Calculated properties

| Formula | Symmetry | Theory | Remark | G0W0 hole effective mass along the heaviest direction [mₑ] |
|---|---|---|---|---|
| ClO2SbSr | Cmcm | G₀W₀@r²SCAN | or more | 50 |
| As3In5Se3 | Pmm2 | G₀W₀@r²SCAN | or more | 50 |